PBE0 predicts that Pt₃SSe₅ (P3m1) has a calculated bandgap energy of 0.00 eV.
RPBE+U gives OZn (P4₂/mmc) a calculated bandgap energy of 0.00 eV. Experimentally, OZn (hexagonal) has a band gap of 3.3 eV (4 K, direct).
PBE0@PBE gives AlGaN₂ (P6̄m2) a calculated bandgap energy of 3.49 eV.
GGA-PBEsol gives AgAu₂In₃ (R3m) a calculated bandgap energy of 0.00 eV.